lithium strontium arsenide (LiSrAs) (Pnma), (010) surface plane, 9.0-Å-thick slab / PBEsol+D3 (remark: doubtful: it includes the strain energy of another functional's geometry) / surface energy 1.0 J/m2
yttrium cobalt tin germanide (YCo₄Sn₂Ge₄) (I4̄2m), (100) surface plane, 9.8-Å-thick slab / LDA / density of states within about 0.2 eV of the Fermi level 0.662 states/eV per atom
Ca2Ag2Al3 (C2/m) / PBEsol / density of states within about 0.4 eV of the Fermi level 0.489 states/eV per atom
magnesium scandium titanium sulfide (Mg₂ScTi₃S₈) (R3̄m), As_S (next to 1 Mg and 3 Ti), sublattice concentration 1/16 / LDA (remark: doubtful: it includes the strain energy of another functional's geometry) / substitution energy 1.9 eV
intermetallic IrCo₈Ni₃ (P3m1), Mn_Ni (site 3 of 3), 16.7% Mn-doped / r²SCAN / density of states within about 0.4 eV of the Fermi level 0.810 states/eV per atom / spin polarisation near the Fermi level -58.23 % / net spin moment of the cell 37.49 μB / largest spin moment on one atom 3.536 μB
Ti₄NbCN₄ (R3̄m), P_N (next to 6 Ti), 8.33% P-doped / HSEsol / density of states within about 0.4 eV of the Fermi level 0.297 states/eV per atom
intermetallic Co₃PtNi₃ (0001) (P6₃/m), 4.1-Å-thick slab / PBEsol / work function 5.2 eV
TiGeN2O (Cc) / HSE06 / theoretical widest gap near the Fermi level 3.996 eV / theoretical gap between filled and empty levels 3.996 eV
intermetallic Nb₅W₃ (P4/mmm), neutral W_Nb (site 2 of 3), 32-atom supercell / r²SCAN+SOC / density of states within about 0.4 eV of the Fermi level 0.846 states/eV per atom
H₄NI (P4/nmm), Br_I, sublattice concentration 1/8 / HSE06+D3 / theoretical widest gap near the Fermi level 4.788 eV / theoretical gap between filled and empty levels 4.788 eV
Ti7RhAl4C4 (Aem2), far pair / PET-OMat-S (machine-learned potential) / interaction energy of the pair (negative for attraction) 0.098 eV
MnRe3Au4Ga8 (Fmm2) / MACE-MPA-0 (machine-learned potential) / formation energy 0.0 eV/atom